Simulation summary

crystal; space group; theory; result
EuCu₅In; R3̄m; DFT (r2SCAN); computed VBM–CBM gap 0.00 eV
Fr₂NaRuF₆; Fm3̄m; hybrid DFT (HSE06); computed VBM–CBM gap 2.66 eV
Ni₂W(CN)₈; I4/mcm; DFT (r2SCAN); "ΔE_hull 420 meV atom⁻¹; cohesion energy 5.79 eV/atom; density 2.27 g/cm3; formation energy per atom including spin-orbit coupling 0.344 eV/atom"
Pd2Ag4Au5; C2/m; DFT (r2SCAN); average imaginary part of the interband relative permittivity (800–2500 nm) 26